Calculated properties

We ran PBEsol on strontium carbonate (R3m) (-1% uniaxial strain along [1-100]) and found that its lowest zone-centre optic mode frequency (negative when imaginary) is 122.4 cm⁻¹, its average high-frequency dielectric constant is 2.903 and its directionally averaged long-wavelength refractive index is 1.704. In experiments on unstrained SrCO3 (Pnma), the refractive index is 1.61 (at 589 nm).

We ran LDA on HgCd$_{2}$S$_{2}$Se (I-4m2) and found that its lowest zone-centre optic mode frequency (negative when imaginary) is 32.55 cm⁻¹.

When the tungsten aluminum selenide WAlSe$_{4}$ (C2/m) is calculated with PBEsol, the lowest zone-centre optic mode frequency (negative when imaginary) is 54.57 cm⁻¹.

When the vanadium selenide V$_{2}$Se (P4/nmm) (on the lattice of Ta2Se) is calculated with r²SCAN+D3(BJ), the lowest zone-centre optic mode frequency (negative when imaginary) is -81.97 cm⁻¹.

We ran PET-OMat-S (machine-learned potential) on the hafnium tantalum carbide HfTa$_{3}$C$_{4}$ (Cmmm) and found that its lowest zone-centre optic mode frequency (negative when imaginary) is 85.91 cm⁻¹.

We ran r2SCAN on Al$_{6}$As$_{5}$Sb (C222) (at 2 GPa) and found that its lowest zone-centre optic mode frequency (negative when imaginary) is 83.32 cm⁻¹, its Tr(κ$_{L}$)/3 at room temperature is 53.02 W/(m K) and its κ$_{l}$,avg (300 K, no isotope scattering) is 53.60 W/(m K).

When ε-molybdenum trioxide (+3% biaxial strain in the (001) plane) is calculated with r²SCAN+rVV10, the lowest zone-centre optic mode frequency (negative when imaginary) is 102.7 cm⁻¹.

We ran PBEsol on scandium(III) telluride (C2/c) (at 6 GPa) and found that its lowest zone-centre optic mode frequency (negative when imaginary) is 43.07 cm⁻¹.

We ran PBEsol+D4 on K$_{2}$CaH$_{3}$F (Immm) (+0.5% biaxial strain in the (001) plane) and found that its lowest zone-centre optic mode frequency (negative when imaginary) is 69.63 cm⁻¹.

When Ba$_{3}$GeSe$_{5}$ (I4/mcm) is calculated with r2SCAN, the lowest zone-centre optic mode frequency (negative when imaginary) is 28.56 cm⁻¹.

When ZrNbRuC (P63mc) is calculated with PBEsol, the lowest zone-centre optic mode frequency (negative when imaginary) is 49.96 cm⁻¹, the phonon-induced electrical resistivity parallel to the basal plane at room temperature is 55.05 μΩ-cm, the c-axis resistivity due to electron-phonon scattering at room temperature is 83.83 μΩ-cm, the electron-phonon coupling strength λ is 0.916 and the mean free path l$_{e}$ of conduction electrons at room temperature is 2.679 nm.

When Hf$_{2}$ZrCN$_{2}$ (P3m1) (+3% uniaxial strain along [11-20]) is calculated with PBEsol, the lowest zone-centre optic mode frequency (negative when imaginary) is 94.18 cm⁻¹.

When skippenite (Bi$_{2}$Se$_{2}$Te) (+3.6% shear strain between [1-100] and [11-20]) is calculated with rVV10, the lowest zone-centre optic mode frequency (negative when imaginary) is 39.17 cm⁻¹.

We ran PBEsol on the barium zinc germanide BaZnGe$_{3}$ (I4mm) and found that its lowest zone-centre optic mode frequency (negative when imaginary) is 84.77 cm⁻¹, its phonon-induced electrical resistivity parallel to the basal plane at room temperature is 11.70 μΩ-cm, its c-axis resistivity due to electron-phonon scattering at room temperature is 113.8 μΩ-cm, its electron-phonon coupling strength λ is 0.512 and its mean free path l$_{e}$ of conduction electrons at room temperature is 8.455 nm.

When FePt2Sb (I4/mmm) (on the lattice of FeRh2Sb) is calculated with SevenNet-l3i5 (machine-learned potential), the lowest zone-centre optic mode frequency (negative when imaginary) is 95.95 cm⁻¹.

When Cs$_{2}$Al$_{2}$N$_{2}$S (C2/m) is calculated with PBEsol, the lowest zone-centre optic mode frequency (negative when imaginary) is 47.75 cm⁻¹, the average high-frequency dielectric constant is 5.047 and the directionally averaged long-wavelength refractive index is 2.247.

We ran PET-OMAD-S (machine-learned potential) on intermetallic LaPdPb (P6$_{3}$mc) and found that its lowest zone-centre optic mode frequency (negative when imaginary) is 66.51 cm⁻¹.

When intermetallic PdCu$_{2}$ (P-3m1) is calculated with LDA, the lowest zone-centre optic mode frequency (negative when imaginary) is 89.96 cm⁻¹.

We ran SevenNet-l3i5 (machine-learned potential) on Ge3Si7 (Imm2) and found that its lowest zone-centre optic mode frequency (negative when imaginary) is 74.28 cm⁻¹.

We ran LDA on the sodium silver sulfide NaAgS (P6$_{3}$/mmc) and found that its lowest zone-centre optic mode frequency (negative when imaginary) is 36.20 cm⁻¹.

We ran r2SCAN on AgCd2InS4 (I-42m) and found that its lowest zone-centre optic mode frequency (negative when imaginary) is 42.09 cm⁻¹ and its c-axis lattice thermal conductivity at room temperature is 3.112 W/(m K).

We ran HSE06 on intermetallic Mg$_{2}$La$_{2}$Pd (I4/mmm) (-1.5% biaxial strain in the (001) plane) and found that its lowest zone-centre optic mode frequency (negative when imaginary) is 52.05 cm⁻¹.

We ran HSE06 on Cs2SnCl2I2 (I4/mmm) (-0.8% biaxial strain in the (100) plane) and found that its lowest zone-centre optic mode frequency (negative when imaginary) is -79.33 cm⁻¹.

We ran HSE06 on L12 FePd$_{3}$ (at 2.5 GPa) and found that its lowest zone-centre optic mode frequency (negative when imaginary) is 137.7 cm⁻¹.